Simulation summary

Crystal & Space group & Functional & Result \\
\hline
TiCo3Ga2 & P4/mmm, No. 123 & r²SCAN & electrons per atom (filled shells, Ti 3d) 2.9; band centre from the Fermi level (filled shells, Ti 3d) -2.72 eV; electrons per atom (filled shells, Co 3d) 7.9; band centre from the Fermi level (filled shells, Co 3d) -2.28 eV; electrons per atom (filled shells, Ga 4s) 1.1; band centre from the Fermi level (filled shells, Ga 4s) -7.71 eV \\
BaAg7F12 & Im-3 & r²SCAN & electrons per atom (filled shells, Ag 4d) 9.7; band centre from the Fermi level (filled shells, Ag 4d) -2.05 eV; electrons per atom (filled shells, Ba 5p) 6.0; band centre from the Fermi level (filled shells, Ba 5p) -11.15 eV; electrons per atom (filled shells, F 2p) 5.7; band centre from the Fermi level (filled shells, F 2p) -4.13 eV \\
Y3Zn4Si4 & Immm, No. 71 & r²SCAN & electrons per atom (filled shells, Y 4d) 2.4; band centre from the Fermi level (filled shells, Y 4d) -2.56 eV; electrons per atom (filled shells, Zn 3d) 9.9; band centre from the Fermi level (filled shells, Zn 3d) -8.14 eV; electrons per atom (filled shells, Si 3p) 3.6; band centre from the Fermi level (filled shells, Si 3p) -3.50 eV \\
AcCuUS5 & C2/c, No. 15 & r2SCAN+rVV10 & electrons per atom (filled shells, U 5f) 2.8; band centre from the valence band top (filled shells, U 5f) -1.59 eV; electrons per atom (filled shells, S 3p) 4.4; band centre from the valence band top (filled shells, S 3p) -2.61 eV \\
Nb5Ir4Au & P4/mmm, No. 123 & r²SCAN & electrons per atom (filled shells, Nb 4d) 4.2; band centre from the Fermi level (filled shells, Nb 4d) -2.60 eV; electrons per atom (filled shells, Ir 5d) 7.9; band centre from the Fermi level (filled shells, Ir 5d) -3.27 eV; electrons per atom (filled shells, Au 5d) 9.5; band centre from the Fermi level (filled shells, Au 5d) -5.33 eV \\
Sr2La2O5 & Cmce & r²SCAN & electrons per atom (filled shells, La 5d) 1.2; band centre from the valence band top (filled shells, La 5d) -1.83 eV; electrons per atom (filled shells, La 4f) 0.2; band centre from the valence band top (filled shells, La 4f) -1.03 eV; electrons per atom (filled shells, O 2p) 5.0; band centre from the valence band top (filled shells, O 2p) -1.23 eV \\
La6NiGa2 & P-62m, No. 189 & r²SCAN & electrons per atom (filled shells, Ga 4s) 1.2; band centre from the Fermi level (filled shells, Ga 4s) -5.76 eV; electrons per atom (filled shells, Ga 4p) 2.0; band centre from the Fermi level (filled shells, Ga 4p) -1.23 eV \\
Zr2WNi & P4/mmm, No. 123 & r²SCAN & electrons per atom (filled shells, Zr 4d) 3.1; band centre from the Fermi level (filled shells, Zr 4d) -2.13 eV; electrons per atom (filled shells, W 5d) 5.1; band centre from the Fermi level (filled shells, W 5d) -1.69 eV; electrons per atom (filled shells, Ni 3d) 8.8; band centre from the Fermi level (filled shells, Ni 3d) -2.12 eV \\